DFT results

Compound  Symmetry  Case  Theory  Remark  Result
tetragonal Hf4ZrC5  I4/mmm, tetragonal  (110) slab, d_slab = 6.9 Å  DFT-PBEsol  -  theoretical band gap 0.00 eV
pyrite iridium oxide  -  -  BEEF-vdW  -  density of states within about 0.4 eV of the Fermi level 0.629 states/eV per atom
Ta5Ni8  R-3m  (10-11) surface, 12.2 Å film  MACE-MPA-0 (machine-learned potential)  -  surface energy 2.44 J/m²
monoclinic Ag4ZnIn2  C2/m, monoclinic  (100) slab, d_slab = 5.8 Å  r2SCAN+D3(BJ)-ATM  doubtful  density of states within about 0.2 eV of the Fermi level 0.401 states/eV per atom
YScN2  Pmm2  Sb substituting for N (site 6 of 8), 1 in 16  DFT-HSE06  -  theoretical widest gap near the Fermi level 0.459 eV; theoretical gap between filled and empty levels 0.459 eV
tetragonal Ga2Al3As3Sb2  I-4m2, tetragonal  (100) slab, d_slab = 4.2 Å  DFT-HSE06  -  ionization energy 5.36 eV
monoclinic Ga4SeS3  C2/m, monoclinic  2D slab, 2-layer slab  r2SCAN+D3(BJ)-ATM  -  cleavage energy 0.22 J/m²
hexagonal Ti2NAs  P63/mmc, hexagonal  Pb dopant on a Ti site, 1/16 substitution  DFT-r2SCAN  -  lattice constant a 3.225 Å; lattice constant c 11.92 Å; mean distance from the doped site to its 3 nearest neighbours 2.564 Å; change in volume per atom 4.695 %
monoclinic Ag2MnCr2S6  C2/m, monoclinic  (110) slab, d_slab = 10.1 Å  LDA+U  -  ionization energy 5.48 eV
hexagonal HfScNbB6  P-6m2, hexagonal  -  HSE03  -  density of states within about 0.4 eV of the Fermi level 0.098 states/eV per atom
Ba2IrPtGe  P4/nmm  neutral Ir vacancy, 30-atom cell  r2SCAN+SOC  -  density of states within about 0.4 eV of the Fermi level 0.418 states/eV per atom
BaAuNiSn2  -  (100)-oriented film, ca. 9 Å thick, in the ordered crystal's own setting, outermost Sn sites occupied by Ge  DFT-PBEsol  -  density of states within about 0.2 eV of the Fermi level 0.669 states/eV per atom
rhombohedral Ca2Ir3Rh  R-3m, rhombohedral  -  optB88-vdW  -  density of states within about 0.4 eV of the Fermi level 0.965 states/eV per atom
rhombohedral BaSrZnAl  R3m, rhombohedral  -  r2SCAN+SOC  -  density of states within about 0.4 eV of the Fermi level 0.889 states/eV per atom
rhombohedral Pd3Te8  R-3, rhombohedral  neutral Pd-on-Te antisite (4-fold site), 33-site supercell  r2SCAN+SOC  -  density of states within about 0.4 eV of the Fermi level 0.533 states/eV per atom
monoclinic KHfO3  C2/m, monoclinic  -  DFT-PBEsol  -  mean electronic relative permittivity 3.796; long-wavelength refractive index (mean over directions) 1.948
kesterite-type copper zinc germanium sulfide  -  Cr dopant on a Ge site, 1/4 substitution  DFT-r2SCAN  -  net spin moment of the cell 1.999 μB; largest spin moment on one atom 2.553 μB
rhombohedral Co2AgAl4  R-3m, rhombohedral  -  PBEsol+SOC  -  density of states within about 0.2 eV of the Fermi level 0.559 states/eV per atom; largest spin moment on one atom 0.594 μB; largest orbital moment on one atom, in size 0.020 μB
trigonal Rb3HCl2  P-3m1, trigonal  (11-20) slab, d_slab = 9.0 Å  HSE12  -  electron affinity 0.81 eV
monoclinic gallium(III) sulfide  -  Bi dopant on a S site (site 2 of 3), 1/18 substitution  DFT (LDA)  doubtful: it includes the strain energy of another functional's geometry  substitution energy 2.34 eV
Cr23C6  Fm-3m  Ga substituting for Cr (4-fold site), 1 in 23  mBEEF  -  substitution energy 0.03 eV
tetragonal MgTiZn2  P4/mmm, tetragonal  neutral Ti-on-Zn antisite, 32-site supercell  DFT-PBEsol  -  density of states within about 0.4 eV of the Fermi level 0.682 states/eV per atom
C11b Cr2Al  -  -  OFR2  -  density of states within about 0.4 eV of the Fermi level 0.736 states/eV per atom
rhombohedral Mg3InAlO6  R3m, rhombohedral  -  HSE12s  -  theoretical widest gap near the Fermi level 4.595 eV; theoretical gap between filled and empty levels 4.595 eV